r²SCAN molecular dynamics predicts that one impact of a neutral 5 eV O atom on TiN(100) surface without adsorbates (incident along the normal, aimed at a point 0.1 Å from the highest Ti atom, on a line that passes 0.10 Å from Ti 0.2 Å below the top and 0.10 Å from N 2.2 Å below the top, slab at 0 K) (remark: the total energy wasn't well conserved; one trajectory, not a mean) has a highest single-atom titanium recoil energy in the target of 2.97 eV and a highest single-atom nitrogen recoil energy in the target of 0.21 eV.